OH-functionalized amorphous SiO$_2$ at 4.1 OH/nm², etch step (*O)Si(OH)3 + H2O(g) → *OH + Si(OH)4(g) (H2O breaking the last Si-O back bond, with a neighbouring group of the surface as the proton's relay; once the site has reacted with 2 H2O), at the silicon atom originally bound to oxygen at 1.62, 1.63, 1.63 and 1.63 Å, with the 1.63 Å bond being cleaved, 1.45 nm² slab model by transition-state theory on HSE06-D3(BJ)//r2SCAN+rVV10 with a ωB97M-V cluster correction (remark: r2SCAN+rVV10 missed its lab check on barriers; one patch of a glass that a learned potential made; one site of one small amorphous model; the surface is metastable, as it has a lower form) => decadic logarithm of the barrier-crossing frequency per vacant site in s⁻¹ from the gas at 1 Torr and 25 °C -18.2, decadic logarithm of the barrier-crossing frequency per vacant site in s⁻¹ from the gas at 1 Torr and 250 °C -10.2, decadic logarithm of the barrier-crossing frequency per vacant site in s⁻¹ from the gas at 1 Torr and 600 °C -5.9, log10(k/s⁻¹) for barrier crossing from the adsorbed state at 25 °C -17.9, log10(k/s⁻¹) for barrier crossing from the adsorbed state at 250 °C -5.6, log10(k/s⁻¹) for barrier crossing from the adsorbed state at 600 °C 0.9
4H-SiC(000-1), with one F on each top C atom, etch step F2(g) → F (near the surface, with no covalent bond to it) + F (on its neighbour Si), with the surface's C-Si parted (the first reaction of F2 near the C-Si back bond of (*Si)3CF), surface unit cell of 0.98 nm² by transition-state theory on r2SCAN+rVV10 (remark: this method missed its lab check on barriers; another bond may react more easily; on the hexagonally stacked one of this polytype's two terraces) => common logarithm of the reaction frequency per free site in s⁻¹ at 25 °C, gas supplied at 1 Torr -12.5, common logarithm of the reaction frequency per free site in s⁻¹ at 250 °C, gas supplied at 1 Torr -6.1, common logarithm of the reaction frequency per free site in s⁻¹ at 600 °C, gas supplied at 1 Torr -2.5, log10(k/s⁻¹) from the adsorbed state at 25 °C -5.3
hydrogen-terminated silicon (110) with one Si-H bond per top-layer atom, etch step (*Si)(*SiH)2SiH + H2O(g) → (*Si)(*SiH)SiH(OH) + *SiH2 (H2O breaking the Si-Si chain bond), 1.25 nm² supercell by transition-state theory on HSE06-D3(BJ)//r2SCAN+rVV10 with a ωB97M-V cluster correction (remark: r2SCAN+rVV10 missed its lab check on barriers) => decadic logarithm of the barrier-crossing frequency per vacant site in s⁻¹ from the gas at 1 Torr and 25 °C -27.3, decadic logarithm of the barrier-crossing frequency per vacant site in s⁻¹ from the gas at 1 Torr and 250 °C -14.5, decadic logarithm of the barrier-crossing frequency per vacant site in s⁻¹ from the gas at 1 Torr and 600 °C -7.6, log10(k/s⁻¹) for barrier crossing from the adsorbed state at 25 °C -21.0
Si0.5Ge0.5(100)-(2×1), with one Cl on each dimer atom, etch step (*Ge)(*Si)(*SiCl)GeCl + Cl2(g) → (*Si)(*SiCl)GeCl2 + *GeCl (Cl2 breaking the Ge-Ge back bond), at the Ge that starts bonded to Cl at 2.16, Si at 2.40, Si at 2.47 and Ge at 2.44 Å, whose 2.44 Å bond breaks, 1.22 nm² cell by transition-state theory on rev-vdW-DF2//r2SCAN+rVV10 (remark: r2SCAN+rVV10 missed its lab check on barriers; a lower path may exist; one random arrangement of the alloy) => decadic logarithm of the barrier-crossing frequency per vacant site in s⁻¹ from the gas at 1 Torr and 25 °C -9.9, decadic logarithm of the barrier-crossing frequency per vacant site in s⁻¹ from the gas at 1 Torr and 250 °C -4.9, decadic logarithm of the barrier-crossing frequency per vacant site in s⁻¹ from the gas at 1 Torr and 600 °C -2.0, log10(k/s⁻¹) for barrier crossing from the adsorbed state at 25 °C -3.1, log10(k/s⁻¹) for barrier crossing from the adsorbed state at 250 °C 2.9
H-terminated InN(0001) apart from the reaction site, reaction In(CH3)3(g) + NH2* → NH(In(CH3)2)* + CH4(g) (exchange with a surface group; the two bonds swap partners) at a surface In atom, H coverage of 3/4 monolayer, adjacent In-H group, surface supercell of 1.30 nm² by transition-state theory on RPBE//r2SCAN+rVV10 (remark: not checked against measurements; a lower path may exist; the surface rearranged as it relaxed) => log10 of the number of barrier crossings per second per free site from the gas at 1 Torr, 400 °C -11.1, log10 of the number of barrier crossings per second per free site from the gas at 1 Torr, 550 °C -9.1, log10 of the number of barrier crossings per second per free site from the gas at 1 Torr, 700 °C -7.6
β-Si$_3$N$_4$(0001) with NH$_2$ and NH coverages of 6.0 and 6.0 nm⁻², etch step (*N)2SnF2 + H2O(g) → (*N)SnF2(OH) + *NH (H2O breaking the Sn-N back bond; once the site has reacted with 1 HF; Sn in place of the reacting Si atom; the site also has a dative bond to *NH2), 1.50 nm² supercell by transition-state theory on rev-vdW-DF2//r2SCAN+rVV10 (remark: r2SCAN+rVV10 missed its lab check on barriers; a higher saddle may lie on the way) => decadic logarithm of the barrier-crossing frequency per vacant site in s⁻¹ from the gas at 1 Torr and 25 °C -8.8, decadic logarithm of the barrier-crossing frequency per vacant site in s⁻¹ from the gas at 1 Torr and 250 °C -4.5, decadic logarithm of the barrier-crossing frequency per vacant site in s⁻¹ from the gas at 1 Torr and 600 °C -2.0, log10(k/s⁻¹) for barrier crossing from the adsorbed state at 25 °C -7.4, log10(k/s⁻¹) for barrier crossing from the adsorbed state at 250 °C 0.7, log10(k/s⁻¹) for barrier crossing from the adsorbed state at 600 °C 4.9
H-precovered AlN(0001), reaction GeH4(g) + H* → GeH3* + H2(g) (exchange with a surface group; the molecule's H atom bonds to the surface group's H atom, and the rest of the molecule stays on the surface) at a surface Al atom, 3/4 ML H, 1.00 nm² supercell by transition-state theory on rev-vdW-DF2//r2SCAN+rVV10 (remark: not checked against measurements) => log10 of the number of barrier crossings per second per free site from the gas at 1 Torr, 1100 °C 2.9, log10 of the number of barrier crossings per second per free site from the gas at 1 Torr, 1350 °C 3.0, log10 of the number of barrier crossings per second per free site from the gas at 1 Torr, 1600 °C 3.1, log10(k/s⁻¹) from the adsorbed state at 1100 °C 8.7, log10(k/s⁻¹) from the adsorbed state at 1350 °C 9.2, log10(k/s⁻¹) from the adsorbed state at 1600 °C 9.6
GaN (10$\bar{1}$0) surface, otherwise clean, reaction NH3(g) + H* → NH2* + H2(g) (exchange with a surface group; the molecule's H atom bonds to the surface group's H atom, and the rest of the molecule stays on the surface) at a surface Ga atom, surface cell area 1.32 nm² by transition-state theory on rev-vdW-DF2//r2SCAN+rVV10 (remark: not checked against measurements) => log10 of the number of barrier crossings per second per free site from the gas at 1 Torr, 700 °C 2.3, log10 of the number of barrier crossings per second per free site from the gas at 1 Torr, 900 °C 2.6, log10 of the number of barrier crossings per second per free site from the gas at 1 Torr, 1100 °C 2.8, log10(k/s⁻¹) from the adsorbed state at 700 °C 5.6, log10(k/s⁻¹) from the adsorbed state at 900 °C 7.2, log10(k/s⁻¹) from the adsorbed state at 1100 °C 8.2
HfF$_4$(100) with one added HfF$_4$ unit, ligand transfer F* + TiCl4 → Cl* + TiFCl3, which hands Cl to the added Hf atom (originally bonded to 6 F), surface unit cell of 1.52 nm² by transition-state theory on RPBE//r2SCAN+rVV10 (remark: r2SCAN+rVV10 missed its lab check on barriers; a higher saddle may lie on the way; the products lie above the transition state) => common logarithm of the reaction frequency per free site in s⁻¹ at 350 °C, gas supplied at 1 Torr -5.4
fluorinated monoclinic ZrO2(-111), with 18.0 F per nm², ligand transfer F* + BCl3 → Cl* + BFCl2, which hands Cl to a top Zr atom (originally bonded to 5 F and 3 O), 1.33 nm² cell by transition-state theory on r2SCAN+rVV10 (remark: this method missed its lab check on barriers; a higher saddle may lie on the way; the starting site has a lower form; the surface is metastable, as it has a lower form) => common logarithm of the reaction frequency per free site in s⁻¹ at 150 °C, gas supplied at 1 Torr 0.3, common logarithm of the reaction frequency per free site in s⁻¹ at 250 °C, gas supplied at 1 Torr 0.5, common logarithm of the reaction frequency per free site in s⁻¹ at 350 °C, gas supplied at 1 Torr 0.6, log10(k/s⁻¹) from the adsorbed state at 150 °C 6.5, log10(k/s⁻¹) from the adsorbed state at 250 °C 7.4, log10(k/s⁻¹) from the adsorbed state at 350 °C 8.1
H:GaP(001)-2×2, reaction Ga(CH3)3(g) + H* → Ga(CH3)2* + CH4(g) (exchange with a surface group; the molecule's C atom bonds to the surface group's H atom, and the rest of the molecule stays on the surface) at a surface P atom, one hydrogen atom per dimer, 1.18 nm² surface cell by transition-state theory on ωB97M-V//r2SCAN+rVV10 (remark: not checked against measurements) => log10 of the number of barrier crossings per second per free site from the gas at 1 Torr, 400 °C -4.4, log10 of the number of barrier crossings per second per free site from the gas at 1 Torr, 550 °C -3.6, log10 of the number of barrier crossings per second per free site from the gas at 1 Torr, 700 °C -2.9, log10(k/s⁻¹) from the adsorbed state at 400 °C 1.8, log10(k/s⁻¹) from the adsorbed state at 550 °C 3.8, log10(k/s⁻¹) from the adsorbed state at 700 °C 5.1
unpassivated MgO(100) surface, etch step Br2(g) → Br (on 1 Mg) + Br (on 1 O) (Br2 breaking its Br-Br bond), 1.41 nm² supercell by transition-state theory on rev-vdW-DF2//r2SCAN+rVV10 (remark: not checked against measurements) => decadic logarithm of the barrier-crossing frequency per vacant site in s⁻¹ from the gas at 1 Torr and 250 °C -0.9, decadic logarithm of the barrier-crossing frequency per vacant site in s⁻¹ from the gas at 1 Torr and 600 °C 0.5, log10(k/s⁻¹) for barrier crossing from the adsorbed state at 25 °C -6.3, log10(k/s⁻¹) for barrier crossing from the adsorbed state at 250 °C 1.9, log10(k/s⁻¹) for barrier crossing from the adsorbed state at 600 °C 6.3
Cl-covered Ge(110), reaction GeH4(g) + Cl* → H* + GeH3Cl(g) (exchange with a surface group; the two bonds swap partners) at a surface Ge atom, surface cell area 1.36 nm² by transition-state theory on r2SCAN+rVV10 (remark: not checked against measurements; includes the strain of a crowded layer) => log10 of the number of barrier crossings per second per free site from the gas at 1 Torr, 300 °C -12.7, log10 of the number of barrier crossings per second per free site from the gas at 1 Torr, 400 °C -10.4, log10 of the number of barrier crossings per second per free site from the gas at 1 Torr, 500 °C -8.7, log10(k/s⁻¹) from the adsorbed state at 300 °C -5.8, log10(k/s⁻¹) from the adsorbed state at 400 °C -3.4
hydroxylated monoclinic HfO$_2$(001) surface with a bridging OH density of 7.6 nm⁻², reaction O-Hf(NEtMe)3* + H2O → O-Hf(NEtMe)2(OH)* + HNEtMe (co-reactant's ligand exchange; following O-H* + Hf(NEtMe)4 → O-Hf(NEtMe)3* + HNEtMe; the grafted Hf is bonded to two O and one OH of the surface), surface cell area 1.06 nm² by transition-state theory on RPBE//r2SCAN+rVV10 (remark: r2SCAN+rVV10 missed its lab check on barriers; a higher saddle may lie on the way; the barrier may be largely the molecule's release from another site) => log10 of the number of barrier crossings per second per free site from the gas at 1 Torr, 100 °C -12.4, log10 of the number of barrier crossings per second per free site from the gas at 1 Torr, 200 °C -9.4, log10 of the number of barrier crossings per second per free site from the gas at 1 Torr, 300 °C -7.4, log10 of the number of barrier crossings per second per free site from the gas at 1 Torr, 400 °C -6.0, log10(k/s⁻¹) from the adsorbed state at 100 °C -4.0, log10(k/s⁻¹) from the adsorbed state at 200 °C -0.5